1. an adatom of F on the S face on free-standing monolayer WSSe (Janus 2H): DFT-HSE06 (remark: such sites, shapes and spins missed their lab check) height of the F atom above the sheet's outer atomic plane (charge 0) 1.72 Å, Bader charge of the F atom (charge 0) -0.55 e, net spin moment (charge -1) 0.0 μB, distance from the F atom to its nearest neighbour, S (charge -1) 2.47 Å, height of the F atom above the sheet's outer atomic plane (charge -1) 1.68 Å, Bader charge of the F atom (charge -1) -0.77 e